HSE06 on r2SCAN+rVV10 geometries run on TiO2/GeO2 superlattice (anatase structure, (100) orientation), 1 and 1 cation planes in turn, stress-free (remark: not checked against measurements) finished: energy relative to 0.5 anatase TiO2 + 0.5 rutile GeO2 = 137.5 meV per formula unit